compound	case	theory	remark	isotropic ⁷³Ge hyperfine constant [MHz]	⁷³Ge anisotropic hf coupling A_aniso (A∥ = A_iso + 2A_aniso) [MHz]
diamond-cubic Ge	sulfur-vacancy complex (Vac_Ge–S_Ge), at the measured lattice, charge +1, spin 1/2, about Cs symmetry, nucleus: Ge with 3 Ge at 2.46 to 2.48 Å, with the most spin	DD-PBE0 on HSE06 geometries	probably depends on the cell's size; sensitive to the k-mesh; rough, as it's sensitive to the k-mesh; the isotropic part lacks core polarization	-141	-11.3